| formula | symmetry | system | functional | remark | result |
|---|---|---|---|---|---|
| tetragonal (P42/nmc) ZrO2 with La on 6.25% of the cation sites and compensating vacancies on 1.56% of the O sites | - | clamped to the polar phase's (111) plane at +2% biaxial strain, in its own lowest orientation, one quasi-random Zr30La2O63 cell | DFT (LDA) | not checked against measurements; the tetragonal cell is distorted, and is tetragonal only on average | shortest axis of the pseudocubic unit cell 5.095 Å; intermediate pseudocubic lattice constant 5.116 Å; largest of the three pseudocubic cell lengths 5.190 Å |
| adsorbed CHCHCCHCHC on the Si termination of C49-TiSi$_{2}$(021) (indexed with a < c < b) | - | - | rev-vdW-DF2 | the surface itself rearranges | adsorbate net charge from Bader charge analysis -3.47 e; work function shift on adsorption at 1 adsorbate per 1.36 nm² -0.53 eV; ω$_{max}$ of the adsorbate (harmonic) 3086 cm⁻¹ |
| non-crystalline HfO$_{2}$ with 6.7 surface OH groups per square nanometer | - | reaction O-[C3H9Si]* + Hf(MeCp)2Me(OMe) → O-Hf(MeCp)2(OMe)* + [C3H9Si]Me (Hf(MeCp)2Me(OMe) = methoxo(methyl)bis(methylcyclopentadienyl)hafnium) at a full inhibitor layer of (dimethylamino)trimethylsilane (bound by SiMe3(NMe2) + H* → SiC3H9* + C2H7N; 2.5 per nm²), less one molecule per cell,, 1.19 nm² surface unit cell | r2SCAN+rVV10 | an unconfirmed saddle; one patch of a glass that a learned potential made | TS bond length of the reacting Si–C pair 2.23 Å; TS bond length of the reacting Hf–O pair 2.23 Å; TS bond length of the reacting Si–O pair 1.83 Å; TS bond length of the reacting Hf–C pair 2.51 Å |
| gaseous BuPO3H2 | - | name: butylphosphonic acid | B2GP-PLYP-D3(BJ)//ωB97X-D3(BJ) | not checked against measurements | adiabatic ionisation energy to the rearranged cation 8.56 eV |
| the reaction CH2CHNH2* → CHCHNH2* + H* on Al/Ni-terminated NiAl(110) | - | - | r2SCAN+rVV10//rev-vdW-DF2 | not checked against measurements | Δ$_{r}$E for separately adsorbed species -0.08 eV |
| W native oxide, modeled as a-WO$_{3}$ with 4.1 OH/nm² | - | reaction O-H* + Hf(NMe2)4 → O-Hf(NMe2)3* + HNMe2 (with further changes of bonds; Hf(NMe2)4 = tetrakis(dimethylamido)hafnium), 1.46 nm² surface unit cell | HSE06-D3(BJ)//r2SCAN+rVV10 | not checked against measurements; includes a surface proton's move; one patch of a glass that a learned potential made; other bonds change too | ΔE$_{rxn}$ (separated reactants → separated products) -3.32 eV |
| a-SiO$_{2}$, surface OH number density = 4.1 per nm² | - | etch step (*O)2SiF2 + HF(g) → (*O)SiF3 + *OH (HF breaking the Si-O back bond; once the site has reacted with 1 HF), initial bond lengths at one Si site: Si–F 1.57 and 1.57 Å, Si–O 1.61 and 1.61 Å, cell area 1.45 nm² | r2SCAN+rVV10 | one patch of a glass that a learned potential made; one site of one small amorphous model; the surface is metastable, as it has a lower form | equilibrium length of the newly formed Si-F bond in the optimized product structure 1.57 Å; equilibrium length of the newly formed O-H bond in the optimized product structure 0.96 Å |
| gas-phase reaction MoO2(tBu-amd)2 + NH3 → MoO2(NH2)(tBu-amd) + HtBu-amd | - | tBu-amd: N,N'-di-tert-butylacetamidinato | PBE0-D3(BJ) | not checked against measurements | enthalpy change of the reaction at 298 K 20.4 kJ mol⁻¹; entropy of reaction at 298 K and 1 bar 82 J/(mol K) |
| bare α-Al2O3(0001) | - | ordered monolayer of the carboxylic acid C5H10O2 (R-COOH → RCOO* + H*, R = butyl, H* on a surface anion), 5.11 molecules per nm², 1 per cell | rev-vdW-DF2 | not checked against measurements | reaction energy per molecule relative to the uncoated surface and gas-phase molecules (negative = favorable) -2.44 eV; reaction energy per unit area relative to the uncoated surface and gas-phase molecules (negative = favorable) -12.4 eV/nm² |
| zinc-blende GaAs | F-43m | Mn on Ga's site, in its lowest form at each charge | DD-r2SCAN | - | relaxation volume of the defect with charge -1, electron chemical potential at the VBM 4.4 Å³; relaxation volume for q = -1, E$_{F}$ at the CBM -13.8 Å³; formation energy shift per percent of tensile biaxial (001) strain, q = -1, at E$_{F}$ = E$_{V}$ -23 meV/%; ∂E$_{form}$/∂ε for [110] uniaxial loading with free lateral relaxation, tensile strain positive, charge -1, Fermi energy at the VBM -11 meV/% |
| rutile-phase TiO$_{2}$ containing 1 La and 1 V in place of Ti atoms per 8 formula units | - | most stable ordering identified (P1), optimized at zero stress, undistorted rutile axes labeled so that a ≤ b | r2SCAN+rVV10 | not checked against measurements; the rutile cell is partly reconstructed; the cell is polar, so this may be a frozen ferroelectric's response; undoped rutile TiO2 comes out much too soft; includes local shifts around the defects | ionic contribution to the polarization based on formal charges 15.2 μC/cm² |
| InMe3 adsorbed on hydroxylated anatase TiO2(001), with 4.7 terminal OH per nm² | - | coverage 0.78 per nm², intact | HSE06-D3//r2SCAN+rVV10 | not checked against measurements; the real surface's reconstruction is left out | E$_{slab}$+ads − E$_{slab}$ − E$_{ads}$,free -1.06 eV |
| initially bare Si0.5Ge0.5(100), with buckled dimers (p(2×2)), after adsorbing 9.8 Br per nm² | - | removal of one surface atom as SiBr3(g), surface unit cell of 1.23 nm² | RPBE//r2SCAN+rVV10 | not checked against measurements; a rebuilt layer, which a real surface needn't reach; an upper bound; one random arrangement of the alloy | E$_{removal}$ (easiest site found, any ligands from the surface) 0.52 eV |
| Heusler Cu$_{2}$HfAl | Fm$\bar{3}$m | Fuchs–Sondheimer p = 0, no grain-boundary scattering, averaged over orientations | r2SCAN+SOC + a Boltzmann size-effect model | not checked against measurements; its bulk resistivity comes from a calculation that missed its lab check | electrical resistivity as a 5 nm thin film at 295 K 24.7 μΩ-cm; electrical resistivity as a 10 nm thin film at 295 K 18.8 μΩ-cm; electrical resistivity as a 20 nm thin film at 295 K 15.8 μΩ-cm; electrical resistivity as a 50 nm thin film at 295 K 14.1 μΩ-cm |
| TiN(111), with a full layer of NH in the places of the next N | - | Hf atom (in Cl3Hf; bonded to 3 Cl, and to 3 N of the surface) of the adsorbed product of the step N-H* + HfCl4 → N-HfCl3* + HCl, coverage 1.08 per nm² | r2SCAN ΔSCF on r2SCAN+rVV10 geometries | its lab check passed, but had no case like this; an idealized termination; its calibration, in a metal, may not carry over; the product may have lower forms; less sure for a transition metal in a compound | binding energy E$_{b}$ of the hafnium 4f7/2 level with respect to the Fermi energy after calibration to one experimental line 16.22 eV |
| an O vacancy holding one H in amorphous In-Sn-Zn oxide (In:Sn:Zn = 3:1:2) | - | - | DFT-r2SCAN | a learned potential made the glass; not checked against measurements; leaves out levels buried in the valence band; some of its traps are shallow in r2SCAN, and may ionise in a larger cell | standard deviation over sites of the occupied Kohn-Sham defect level, charge -1 0.21 eV |
| gas-phase electron-impact dissociative ionization e + TeH(CF$_{3}$) → TeH⁺ + CF$_{3}$ + 2e | - | - | ωB97M-V//ωB97X-D3(BJ) | not checked against measurements | reaction threshold energy from thermochemistry at 0 K 11.25 eV |
| gas-phase reaction Ge(OMe)4 → GeH(OMe)3 + HCHO | - | - | r2SCAN-D4//PBE0-D3(BJ) | not checked against measurements | enthalpy of activation at 298 K (one step) 251.7 kJ mol⁻¹ |
| the reaction SiF3I* → SiF2I* + F* on Ni/Si-terminated NiSi(111) | - | - | rev-vdW-DF2 | this method missed its lab check; only an estimate, as no saddle converged | E$_{a}$ from the adsorbed reactant 0.34 eV; E$_{TS}$ − E(gas-phase reactant) -0.05 eV |
| Cl on O's site in amorphous In-Ga-Zn oxide (In:Ga:Zn = 3:2:1) | - | - | HSE06 (relaxed in HSE06) | a learned potential made the glass; not checked against measurements; some of its traps are shallow in r2SCAN, and may ionise in a larger cell | standard deviation over sites of the Fermi level at which charge states +1 and -1 have equal formation energy 0.34 eV |
| CCHCHCHC(C)CHC* → CCHC(C)CHCCHC* + H* on Ru(10$\bar{1}$1) | - | - | rev-vdW-DF2 | - | d$_{TS}$(C-H), breaking bond 1.53 Å; rigid-slab imaginary frequency at the first-order saddle point, given as a positive number 894 cm⁻¹; net Bader charge of the adsorbate at the transition state -1.93 e; ΔE$_{ZPE}$‡ for the forward reaction -0.17 eV |
| polar orthorhombic (Pca21) ZrO$_{2}$ with Si on 6.25% of the cation sites | - | (001) film, -2% biaxial strain, one Zr$_{30}$Si$_{2}$O$_{64}$ SQS | r2SCAN+rVV10 | not checked against measurements | cell length a 5.200 Å; cell parameter b 4.948 Å; c-axis lattice constant 5.126 Å |
| amorphous In-Ga-Zn-O (In:Ga:Zn = 1:3:2) | - | O atom (neighbours Ga at 1.87 Å (which has 4 O), Ga at 1.87 Å (4 O), Ga at 1.88 Å (4 O)), sample 4, generated by quenching, no defect introduced, smeared by 1 eV, energy axis anchored to the peak position measured for ZnO | r2SCAN with a full core hole | such values missed their lab check; a learned potential made the glass | onset energy of the oxygen K-edge NEXAFS spectrum at the 0.25 Mb level 533.22 eV; center of mass of the O K-edge XAS spectrum between 528 and 548 eV 538.82 eV; position of the 1st of 2 absorption peaks at the O K edge 535.8 eV; energy of the 2nd of 2 peaks in the O K-edge XANES 538.0 eV |
| Ti(NMe2)4 adsorbed on Si(100)-(2×1), with one Cl on each dimer atom | - | not dissociated, surface concentration 0.85E14 cm-2 | r2SCAN+rVV10 | the gap nearly closes, so it's sensitive to the cell and method | d$_{min}$(Ti_ads···Cl_surf), nonbonded 4.14 Å; largest change in Ti-N bond length on adsorption 0.010 Å |
| solid [Ru(acac)3] complex | - | molecular crystal in P21/c with Z = 4 in the primitive cell, ordered approximant of a disordered structure | r2SCAN+rVV10//rev-vdW-DF2 | the same calculation in rev-vdW-DF2 missed its lab check on differences between like compounds; melting and decomposition are ignored; the crystal's vibrations may need more k-points | log10 vapour pressure (Pa) at 25 °C -7.0; log10 vapour pressure (Pa) at 100 °C -1.8; log10 vapour pressure (Pa) at 150 °C 0.6; log10 vapour pressure (Pa) at 200 °C 2.5; sublimation temperature at 1 Torr vapor pressure 461 K |
| SrTiO$_{3}$ with an amorphous structure | - | reaction Sr-O + H2O → Sr-OH + H-O of one molecule with one Sr-O bond, site: one bond selected for low TS energy, length: 2.63 Å, attacked Sr neighbours: 7 O, leaving O neighbours: 1 Ti + 3 Sr, angles to the bond at O: 90°, 118°, 145° | r2SCAN+rVV10 | a learned potential made the glass; other bonds change too | zero-point correction ΔE$_{ZPE}$ for the intact molecule adjacent to the bond before reaction (vs. isolated molecule and pristine glass) 0.09 eV |
| clean (110) surface of tungsten | - | Mo(CO)6 adsorbed on a full inhibitor layer of bis(dimethylamino)dimethylsilane (bound by SiMe2(NMe2)2 → SiC4H12N* + C2H6N*; 1.3 per nm²), less one molecule per cell,, 1.48 nm² surface unit cell | optB88-vdW//r2SCAN+rVV10 | not checked against measurements; the adsorbed molecule has taken so much charge that it has all but reacted | E$_{ads}$ of the molecule (negative = bound) -4.32 eV |
| hydroxylated wurtzite ZnO(0001) surface with a bridging OH density of 5.6 nm⁻² | - | reaction O-H* + GaCl3 → O-GaCl2* + HCl (first ligand exchange), surface cell area 1.08 nm² | ωB97M-V//r2SCAN+rVV10 | r2SCAN+rVV10 missed its lab check on barriers; the polar slab has an unscreened field; the saddle may be that of another motion | energy barrier measured from an intermediate 2.00 eV; relative energy of the transition state (zero = separated reactants) -1.89 eV; ΔE‡_rev (referenced to an intermediate) 1.31 eV; max(E$_{j}$ − E$_{i}$) over all states i and later states j of the reaction path, including the desorbed state 2.49 eV |
| BaTiO$_{3}$ perovskite with 1 Ba on Ti sites and 1 oxygen vacancy per 8 f.u. | - | lowest-energy configuration found, zero stress, space group Cm, pseudocubic axes with a ≤ b ≤ c | PBEsol on r2SCAN+rVV10 geometries | not checked against measurements | average barium Born charge along a 2.82 e; mean Born effective charge Z*$_{bb}$ of Ba 2.82 e; average c-axis Born charge of barium 2.87 e; average titanium Born charge along a 5.09 e; mean Born effective charge Z*$_{bb}$ of Ti 5.09 e; average c-axis Born charge of titanium 4.24 e |
| the reaction Al(CH3CH(CH2)CH3)2Cl* → Al(CH3CH(CH2)CH3)2* + Cl* on Al/Sc-terminated Al3Sc(111) | - | - | RPBE//rev-vdW-DF2 | no saddle, as the path falls straight to the products | top of the proposed energy profile, referenced to the adsorbed reactant 0.23 eV; apparent barrier along the proposed path, referenced to the gas-phase reactant -0.06 eV |
| single K atom on freestanding 1H-MoSe$_{2}$ monolayer with an Se divacancy formed by removing the top and bottom Se atoms of one column | - | - | r2SCAN+rVV10 | this method missed its lab check; the highest hop lies on one face, not in the crossing | energy of the transition state for crossing the sheet, with the free atom as zero 2.14 eV; energy change on moving one K atom from the bulk to the transition state for crossing the sheet 3.06 eV; saddle-point energy for permeation through the sheet, relative to an adatom on the pristine sheet 3.75 eV |
| gaseous disilazane | - | Si atom (bonded to 3 H and N; one of 2 alike), molecule in isolation | PBEsol ΔSCF on r2SCAN+rVV10 geometries | - | E$_{B}$(Si 2p3/2) (E$_{vac}$ = 0, calibrated to one experimental line) 107.05 eV; Si 2p3/2 CLS relative to Si coordinated to 4 H in an isolated SiH$_{4}$ molecule -0.05 eV |